formula & space group & system & theory & result & observed \\
\hline
Ti$_2$SnO$_6$ & No. 162 & - & DD-r²SCANH with spin-orbit coupling & E$_g$^dir − E$_g$ (DD-r2SCANH) 0.48 eV & - \\
Ba4Cu2O7 & C2/m & - & r²SCAN+U & average volume per atom 18.2 A^3/atom & - \\
Fe$_8$Zn & No. 139 & - & r2SCAN & elastic shear modulus 55 GPa; Young's modulus 149 GPa & - \\
magnesium germanium diarsenide & No. 122 & - & r²SCAN+rVV10 & total magnetic moment per atom 0.00 μB/atom & - \\
BaTiO3 & Amm2 & (100) surface & r2SCAN & surface energy 1.13 J/m² & - \\
Sc$_3$Pt$_2$In$_3$ & No. 189 & - & r2SCAN & ΔE$_f$ -0.96 eV/atom & - \\
CdGa$_4$Sb$_4$S & No. 160 & - & Slack's formula on r²SCAN+rVV10's elastic constants & lattice thermal conductivity at 300 K from the Slack model 4.3 W m-1 K-1 & - \\
silver diphosphide & No. 14 & - & HSE06 & computed band gap E$_g$ 1.23 eV & - \\
Li$_3$Ti$_4$O$_8$ & No. 166 & - & r2SCAN & calculated density 3.89 g/cm3; decomposition energy ΔE$_d$ (compound minus competing phases) 50 meV per atom; atomization energy per atom 6.01 eV/atom; DOS at E$_F$ 0.08 per eV per atom & - \\
rock-salt SrO & Fm-3m & - & derived from HSE06, and from the Bethe-Salpeter equation (on r²SCAN's bands, from G0W0's gap), with any spin-orbit correction & first bright exciton energy with spin-orbit correction 5.18 eV & - \\
TiCu$_3$(121) surface & No. 59 & - & r2SCAN & work function φ 4.34 eV & - \\
TiSn2O4 & P42/mbc & - & HSE06, with a core hole and no reference & average O 1s binding energy (HSE06, core hole) 528.45 eV & - \\
Bi8Te3 & R-3m & - & HSE06+D3 & total magnetic moment per atom 0.00 μB/atom & - \\
copper(I) chromite & No. 166 & - & Boltzmann equation in the hybrid HSE06 & mean relative phonon linewidth at 300 K (HSE06) 0.7 % & - \\
In$_2$GeS & No. 122 & - & AMSET without the carriers' screening of phonons (r²SCAN's bands fitted to HSE06's, with spin-orbit coupling) & p-type carrier mobility at 600 K computed with AMSET 13 cm² V⁻¹ s⁻¹; maximum p-type power factor at 600 K from AMSET 38.1 μW/(cm K²); thermoelectric power from AMSET for 10¹⁹ holes/cm³ at 600 K 542 μV K⁻¹; dimensionless figure of merit at 600 K, optimized over hole concentration, for an assumed phonon thermal conductivity 1.23; AMSET hole mobility along the second-best axis at 600 K 13 cm² V⁻¹ s⁻¹; polar optical phonon scattering rate of holes in the pure crystal at 600 K 99.3 per ps & - \\
AgZn$_2$InS$_4$ & No. 121 & - & TASK & computed band gap E$_g$ 2.44 eV & Ag0.5In0.5ZnS2 (alloy): optical gap 1.95 eV (solid solution of ZnS and AgInS2) \\